Computed values

the reaction H2O2* → OOH* + H* on Ir(111) precovered with 1.9 (EtCp) per nm², 1.61 nm² cell by RPBE//rev-vdW-DF2 (remark: the reactant is unbound in this method, so this means little) → activation barrier relative to the adsorbed reactant 0.47 eV
Sc on Hf's site near the interface of monoclinic HfO2(001) on amorphous SiO2, 1.1 Å into the monoclinic HfO2 from interface 2, at a site bonded to 7 O, Fermi level at the VBM of monoclinic HfO2, against hcp Sc and hcp Hf by DFT (r2SCAN) (remark: one site in one model; not checked against measurements) → E$_{form}$(q = +1) 2.38 eV, E$_{form}$(q = 0) 2.64 eV, E$_{form}$(q = -1) 3.30 eV
a-GaZnO (Ga:Zn = 5:1), Ga atom (bonded to 4 O; 3.06 Å from the defect) at interstitial H (charge -1; as H on metal; nearest metals Ga at 1.5 Å, Ga at 2.4 Å, Ga at 2.6 Å, Ga at 3.0 Å and Ga at 3.1 Å) by HSE06 on r2SCAN geometries (remark: such values missed their lab check; a learned potential made the glass; usually not the lowest form at this charge) → ⁷¹Ga C_Q -19.5 MHz
F_O in amorphous Ga-Zn oxide (Ga:Zn = 1:5), 3-fold O site, pre-defect distances 1.82/1.84 Å to Ga and 1.98 Å to Zn by DD-PBE0 (remark: a learned potential made the glass; not checked against measurements; one site in one model) → Fermi level, counted upwards from the conduction band minimum, at which the ion takes two electrons and parts into a neutral O vacancy and a distant ion (charge +1) -0.09 eV
wurtzite GaN (P63mc), Cd on Ga's site next to Cd on Ga's site, charge -1, spin 1/2, about Cs symmetry, nucleus: Ga with 4 N at 1.89 to 1.95 Å, 1.89 Å from the atom with the most spin, mean of 2 alike by DD-PBE0 on HSE06 geometries → nuclear quadrupole coupling constant (NQCC) of gallium-69 8.08 MHz, local spin population from Voronoi analysis -0.004 electrons
the reaction Ni(acac)2(g) + 23 O3(g) → Ni(s) + 10 CO2(g) + 23 O2(g) + 7 H2O(g), acac: acetylacetonate by ωB97M(2) with measured sublimation enthalpies (remark: the same calculation in ωB97M-V missed its lab check) → enthalpy of reaction at 298 K -91.90 eV
gas-phase dissociative electron attachment e⁻ + SiCpF3 → SiCpF2⁻ + F by B2GP-PLYP-D3(BJ)//ωB97X-D3(BJ) (remark: not checked against measurements) → 0 K thermochemical threshold energy 4.73 eV
Zr$_2$Al$_2$O$_7$ with an amorphous structure, one Kr atom by PBE0-D3(BJ) on r2SCAN+rVV10 geometries (remark: not checked against measurements; a learned potential made the glass) → solution energy at the most stable site (relative to the free gas, negative if bound, median of 5 cells) 1.86 eV
HZO (Pc), Y on the Hf site next to C on the O site (Y$_{Hf}$–C$_{O}$), polar orthorhombic, layer-by-layer Hf/Zr ordering on (001), defect charge 0, total spin 1/2, O site (nearest neighbors: 2 Hf + 2 Zr, avg. 2.19 Å), defect point group ≈ C1 by DD-PBE0 on HSE06 geometries (remark: this charge is never the stable one) → total spin population on the C atoms 0.65 electrons, total spin population on the Hf atoms 0.07 electrons, total spin population on the O atoms 0.24 electrons, total spin population on the Y atoms 0.03 electrons, total spin population on the Zr atoms 0.02 electrons
transition structure for formation of SnH$_2$(CH$_3$)$_2$ and AlH$_2$(CH$_3$) via gas-phase ligand exchange of SnH(CH$_3$)$_3$ with AlH$_3$, singlet pathway by ωB97X-D3(BJ) → magnitude of ν$_{imag}$ 216 cm⁻¹, length of the additional Sn-Al bond between the two reactants 2.86 Å, Sn–Al Mayer BO (additional inter-reactant bond) 0.26, sum of Hirshfeld charges on the atoms of the first reactant 0.17 e
CoSi$_2$(111) (Si-terminated)/WC-type TaN(0001) (N-terminated) CSL interface with S in place of Co, one solute atom per 0.86 nm², with TaN strained -2.2% and -2.2% to fit a 7:12 surface-cell match at 10.9° rotation by DFT-PBEsol (remark: not checked against measurements; an idealized interface, with no sites tried inside the TaN; a lower structure may exist; the clean interface may be only metastable) → energy change on moving the solute from a substitutional site in bulk CoSi$_2$ to the most stable segregation site -0.96 eV
Ru substituting for Al at the coincidence interface of Al3Sc(111) with N-terminated WC-type TaN(0001), one solute atom per 0.87 nm², matched at 1:4 surface cells, rotated by 0°, TaN strained by -1.6% and -1.6% by DFT (r2SCAN) (remark: not checked against measurements; an idealized interface, with no sites tried inside the TaN) → energy change on moving the solute from a substitutional site in bulk Al$_3$Sc to the most stable segregation site -0.22 eV
glassy Ga$_2$O$_3$, Ga atom (neighbours O at 1.85, 1.85, 1.87 and 1.88 Å; nearest metal Ga at 2.85 Å; 2.23 Å from the defect) at an O vacancy (charge +2; the missing O was bonded to 3 Ga; nearest metals Ga at 2.2 Å, Ga at 2.5 Å, Ga at 2.5 Å, Ga at 3.0 Å and Ga at 3.6 Å) by LAK on r2SCAN geometries (remark: such values missed their lab check; a learned potential made the glass) → ⁷¹Ga C_Q 17.7 MHz, EFG asymmetry parameter η 0.77
α-cristobalite SiO$_2$(101) with 4.9 Q³ silanols/nm², surface O atom (bonded to Si, and to Al of the adsorbate; 0.3 Å below the adsorbate-free surface's top heavy atom) beside the adsorbed product of the step O-AlEt2* + O3 → O-AlEt(CH2CH2-OOOH)* (earlier: AlEt3 monomer binds at O-H and loses Et as C2H6), at a coverage of 0.61/nm² by HSE06 ΔSCF on r2SCAN+rVV10 geometries (remark: its lab check passed, but had no case like this; the product may have lower forms) → BE(O 1s) relative to E$_{vac}$ of the surface prior to adsorption (single-line experimental calibration) 536.68 eV, O 1s core-level shift with respect to the substrate line -1.28 eV
NH$_2$/NH-terminated β-Si$_3$N$_4$(0001) (6.0 and 6.0 nm⁻², respectively), reaction Ga-N-H* + TaCl5 → Ga-N-TaCl4* + HCl (next cycle's ligand exchange; following N-H* + GaMe3 → N-GaMe2* + CH4 and then N-GaMe2* + NH3 → N-GaMe(NH2)* + CH4 and then N-GaMe(NH2)* + NH3 → N-Ga(NH2)2* + CH4; the grafted Ga is bonded to one N and one NH2 of the surface), lateral cell size 1.50 nm² by transition-state theory on RPBE//r2SCAN+rVV10 (remark: r2SCAN+rVV10 missed its lab check on barriers; this method's largest rise lies between other states) → log10 of the rate constant of crossing the barrier from an intermediate in s⁻¹, 100 °C 8.6, log10 of the rate constant of crossing the barrier from an intermediate in s⁻¹, 200 °C 9.8, log10 of the rate constant of crossing the barrier from an intermediate in s⁻¹, 300 °C 10.6, log10 of the rate constant of crossing the barrier from an intermediate in s⁻¹, 400 °C 11.2
niobium disilicide (P6$_2$22), C40-type structure, tensile axis [0001], uniaxial stress state by DFT (r2SCAN) (remark: this method missed its lab check; in r2SCAN an instability sets in before the peak) → ideal tensile strength (ITS, first local maximum in true stress) 36.8 GPa, ideal strength normalized by Young's modulus 0.087